Within HSE06 on r2SCAN geometries, an O atom (bonded to 1 In and 2 Ga at 1.87 to 2.10 Å) in amorphous 2:1:1 indium-gallium-zinc oxide (defect-free, melt-quenched sample 1) (remark: such values missed their lab check; a learned potential made the glass) is found to have a C_Q(¹⁷O) of 4.21 MHz. Within HSE06 on r2SCAN geometries, an O atom (bonded to 3 In and 1 Ga; to 3 In without the defect; 3.72 Å from the defect) at an O vacancy (charge +2; the missing O was bonded to 1 In and 2 Ga; nearest metals Ga at 2.0 Å, In at 2.1 Å, Ga at 2.3 Å, Zn at 2.7 Å and In at 3.4 Å) in amorphous 3:1:1 indium-gallium-zinc oxide (remark: such values missed their lab check; a learned potential made the glass) is found to have a C_Q(¹⁷O) of 1.97 MHz. An O atom (bonded to 3 In and 1 Zn; 3.88 Å from the defect) at interstitial H (charge +1; as a hydroxyl; nearest metals Ga at 2.4 Å, Zn at 2.6 Å, In at 2.6 Å, Ga at 3.1 Å and Ga at 3.5 Å) in amorphous In-Ga-Zn oxide (In:Ga:Zn = 1:1:4) was studied in LAK on r2SCAN geometries (remark: such values missed their lab check; a learned potential made the glass), where its C_Q(¹⁷O) equals 2.51 MHz. An O atom (bonded to 3 In and 1 Ga; 3.18 Å from the defect) at an O vacancy holding one H (charge -1; as H on metal; the missing O was bonded to 1 In, 1 Ga and 2 Zn; nearest metals Zn at 1.9 Å, Ga at 1.9 Å, Zn at 2.4 Å, In at 3.2 Å and Ga at 3.4 Å) in amorphous In-Ga-Zn oxide (In:Ga:Zn = 3:1:2) was studied in r2SCAN meta-GGA (remark: such values missed their lab check; a learned potential made the glass; it may ionize in a larger cell; metals trap two of the electrons, and in HSE06 such forms are almost never as stable as charge +1), where its C_Q(¹⁷O) equals -3.80 MHz and its electric field gradient asymmetry parameter equals 0.30. An O atom (bonded to 3 Ga; 3.59 Å from the defect) at an O vacancy (charge 0; the missing O was bonded to 3 Ga; nearest metals Ga at 1.6 Å, Ga at 1.6 Å, Ga at 2.4 Å, Ga at 3.2 Å and Zn at 3.4 Å) in amorphous In-Ga-Zn oxide (In:Ga:Zn = 1:2:1) was studied in HSE06 on r2SCAN geometries (remark: such values missed their lab check; a learned potential made the glass), where its C_Q(¹⁷O) equals 6.36 MHz. Within r2SCAN meta-GGA, an O atom (bonded to 2 In and 1 Ga; to 2 In, 1 Ga and 1 Zn without the defect; 3.26 Å from the defect) at interstitial H (charge -1; as a hydroxyl; nearest metals Zn at 2.3 Å, Ga at 2.3 Å, In at 2.6 Å, In at 2.8 Å and In at 2.8 Å) in low-density amorphous InGaZnO$_{4}$ (4.75 g/cm³) (remark: such values missed their lab check; a learned potential made the glass; it may ionize in a larger cell; metals trap two of the electrons, and in HSE06 such forms are almost never as stable as charge +1; includes a lasting rearrangement of the glass; the sign means little, as η is near 1) is found to have a C_Q(¹⁷O) of -4.58 MHz and an electric field gradient asymmetry parameter of 0.90. Within HSE06 on r2SCAN geometries, an O atom (bonded to 4 Zn; 3.72 Å from the defect) at an O vacancy holding two H (charge 0; as two H on metals; the missing O was bonded to 2 In and 2 Zn; nearest metals Zn at 1.9 Å, Zn at 2.3 Å, In at 2.4 Å, In at 2.6 Å and Zn at 2.7 Å) in In-Zn-O in the amorphous phase (In:Zn at. ratio 1:3) (remark: such values missed their lab check; a learned potential made the glass; includes a lasting rearrangement of the glass) is found to have a C_Q(¹⁷O) of -0.49 MHz. Within HSE06 on r2SCAN geometries, an O atom (bonded to 3 Ga at 1.83 to 1.99 Å) (the higher in coupling of 2 such) in amorphous Ga$_{2}$O$_{3}$ (defect-free, melt-quenched sample 4) (remark: such values missed their lab check; a learned potential made the glass) is found to have a C_Q(¹⁷O) of 6.74 MHz.